Calculated properties

Within SCAN, SrAuNiBiSb (P4/nmm, no. 129) is found to have a DOS within ~0.2 eV of EF of 0.356 states/eV per atom.

Within DFT (LDA), TaNb2W4Cr (R-3m, no. 166) is found to have a DOS within ~0.2 eV of EF of 0.546 states/eV per atom.